crystal  space group  theory  effective mass of electrons [m_e]
FrScTe2  P6_3/mmc, no. 194  WC  0.57
ordered Ba0.25Ca0.75Se  Pm-3m, no. 221  PBEsol  0.39
MgCd2STe2  C2, no. 5  PBEsol  0.08
GaAl2As2Sb  Pm, no. 6  PBEsol  0.20